Computed values

Ca4HfNb3N8 (R-3m), neutral N vacancy (next to 3 Ca and 3 Nb), 32-atom cell, from the pure elements by r2SCAN+SOC (remark: doubtful: it includes the strain energy of another functional's geometry) → energy of formation 3.41 eV